Computed values

r2SCAN gives ThMn2Ge2 (I4/mmm) a heat of formation of -0.60 eV per atom.

r2SCAN gives MnPd2Pt2 (C2/m) a maximum atomic magnetic moment μ_max of 4.14 μB, a magnetization of 0.00 T, a modulus of the electron spin polarization P(E_F) of 0.00 % and a ferromagnetic stabilization energy relative to the lowest competing magnetic order of -74 meV per magnetic atom.

r2SCAN gives Rb4Ti2NH2OF15 (P1) a shear elastic modulus of 10 GPa and a Young's modulus of 25 GPa.

r2SCAN gives TiWSi (Fmmm) a maximum atomic magnetic moment μ_max of 0.24 μB, a magnetization of 0.00 T, a modulus of the electron spin polarization P(E_F) of 0.00 % and a ferromagnetic stabilization energy relative to the lowest competing magnetic order of -5.1 meV per magnetic atom.

r2SCAN predicts that the (10-11) surface of CoNi6Ga (P-6m2) has a γ_surf of 2.15 J/m^2.

r2SCAN+U predicts that Fe3CrO6 (Cm) has a ferromagnetic stabilization energy relative to the lowest competing magnetic order of -190 meV per magnetic atom.

HSE06 predicts that Cu4SiO6 (I-42d) has a HSE06 mean altermagnetic band splitting of 0.183 eV.

r2SCAN+U gives BaCoInO4 (P63) a heat of formation of -1.89 eV per atom.